Simulation summary

Task: estimate the PET-OMAD-S (machine-learned potential) result for Ba2Ir2BGe2 [C2/m, no. 12].
Answer: volume 22.5 Å³/atom

Q: What does DFT (PBEsol) give for Co4PtNi4 [I4/mmm]?
A: The calculated band gap is 0.00 eV.

Q: What does DFT (PBEsol) give for Pd6Al5 [Immm, no. 71]?
A: The elastic Debye temperature is 318.7 K.

Q: What does DFT (r2SCAN) give for a (001)-oriented film of Ag4Cu5 (t_film ≈ 12 Å, surface ∥ parent {531}_cubic, outermost Ag → Pt)?
A: The density of states within about 0.2 eV of the Fermi level is 0.309 states/eV per atom.

Q: What does DFT (PBEsol) give for a substitutional Sc impurity at the Pt site in Pt2CuAl [P4/mmm, no. 123] (substitution level 1/16)?
A: The substitution energy is 0.45 eV.

Task: estimate the MS-PBEl result for a neutral N interstitial in CaLa2CSn [P4/mmm, no. 123] (supercell size: 30 atoms).
Answer: density of states within about 0.4 eV of the Fermi level 0.349 states/eV per atom

Task: estimate the PET-OMat-S (machine-learned potential) result for the (110) facet of CoNi3Cu2 [P4mm, no. 99] (t_film = 5.2 Å).
Answer: surface energy 2.21 J/m2

Q: What does optB88-vdW give for a substitutional Y impurity at the Sc site in lutetium scandium oxide [P63/mmc, no. 194] (substitution level 1/6) (remark: doubtful: it includes the strain energy of another functional's geometry)?
A: The substitution energy is 0.41 eV.

Task: estimate the hybrid DFT (HSE06) result for a neutral Ga-on-Rh antisite in Sc4RhZnGa2 [R-3m, no. 166] (32-atom supercell, referenced to the pure elements) (remark: doubtful: it includes the strain energy of another functional's geometry).
Answer: defect formation energy 0.95 eV

Q: What does OFR2 give for HfAgZn14 [Amm2]?
A: The density of states within about 0.4 eV of the Fermi level is 0.296 states/eV per atom.

Task: estimate the r2SCAN0 result for Hf2Zr2SnSe10 [P-3m1, no. 164].
Answer: calculated widest gap near the Fermi level 1.919 eV and calculated gap between filled and empty levels 1.919 eV

Q: What does DFT (r2SCAN) give for Mg3ZnHgSTe4 [Cm, no. 8]?
A: The mean electron mass is 0.18 m_e.

Task: estimate the HISS result for the (100) facet of bismuth cuprate [I4/mmm, no. 139] (t_film = 9.8 Å).
Answer: density of states within about 0.2 eV of the Fermi level 0.113 states/eV per atom

Task: estimate the r2SCAN+SOC result for the (001) surface of WRu12 [Im-3] (10.7 Å film).
Answer: density of states within about 0.2 eV of the Fermi level 1.189 states/eV per atom

Q: What does hybrid DFT (HSE06) give for Rb5CuSb2 [R-3m, no. 166]?
A: The lattice constant a is 6.226 Å, the lattice constant c is 29.08 Å, the density is 3.748 g/cm³, the mean distance to the nearest neighbour is 3.276 Å and the mean distance from Sb to its nearest neighbour is 2.511 Å.

Q: What does MACE-MPA-0 (machine-learned potential) give for Pt3Sn4 [R-3m, no. 166]?
A: The elastic constant C44 is 28.84 GPa and the Poisson's ratio (Hill average) is 0.374.

Task: estimate the DFT (r2SCAN) result for the (010) surface of AgSn2Se3 [Immm] (8.6 Å film).
Answer: mean distance to the nearest neighbour 2.781 Å, distance between the film's outermost nuclei 5.718 Å and shortest distance between two atoms 2.597 Å

Task: estimate the DFT (PBEsol) result for a (11-20) film of SrCu3 (about 10 Å thick, with Au for the outermost Cu).
Answer: work function 3.51 eV

Q: What does DFT (PBEsol) give for MgPt5Pd2 [I4/mmm, no. 139]?
A: The elastic constant C33 is 318.7 GPa, the elastic constant C44 is 109.2 GPa, the Poisson's ratio (Hill average) is 0.326, the longitudinal speed of sound in a polycrystal is 4.537 km/s, the transverse speed of sound in a polycrystal is 2.304 km/s and the elastic Debye temperature is 312.9 K.

Task: estimate the DFT (r2SCAN) result for Ru3Ge [P63/mmc, no. 194].
Answer: lattice constant a 5.460 Å, lattice constant c 4.259 Å, density 11.35 g/cm³, mean distance to the nearest neighbour 2.635 Å and mean distance from Ge to its 12 nearest neighbours 2.682 Å

Task: estimate the hybrid DFT (HSE06) result for SnGeSi4 [I-4m2, no. 119].
Answer: volume 22.7 Å³/atom

Q: What does DFT (PBEsol) give for NdPdPb2 [Cmcm, no. 63]?
A: The spin polarisation near the Fermi level is 74.68 % and the largest spin moment on one atom is 3.212 μB.

Task: estimate the hybrid DFT (HSE06) result for Na3LiWO5 [P-1, no. 2].
Answer: volume 11.5 Å³/atom

Task: estimate the DFT (r2SCAN) result for a substitutional Cl impurity at the B site in dichromium boride [I4/mcm, no. 140] (Cl doping level: 12.5%).
Answer: density of states within about 0.4 eV of the Fermi level 0.790 states/eV per atom